Simulation summary

According to r2SCAN on HSE06 geometries, the point defect V_Y in cubic yttria in Ia-3, cubic (charge +2, spin 3/2, on the Y site with 6 O at a mean 2.28 Å, about C2 symmetry, nucleus: Y with 6 O at 2.23 to 2.32 Å, 2.28 Å from the atom with the most spin, mean of 2 alike) (remark: the state is in doubt; the ground state is unsure; the isotropic part lacks core polarization) has an isotropic HFCC of ⁸⁹Y of 1.91 MHz and an axial component b of the ⁸⁹Y hyperfine tensor (where A∥ = a + 2b) of -0.33 MHz.